First-principles data

With LAK, we obtain for Hf2Ti3N5 (R-3m) (+2.4% uniaxial strain along [0001]) a density of electronic states g(E) within roughly 0.2 eV on either side of the Fermi level of 0.370 states/eV per atom. With PBE, we obtain for HgSiN₂ (P3m1, #156) ((112̄0) in-plane biaxial strain of +2.4%) (remark: doubtful) a density of electronic states g(E) within roughly 0.2 eV on either side of the Fermi level of 0.141 states/eV per atom and a total energy per atom referenced to zero strain of 11.75 meV atom⁻¹.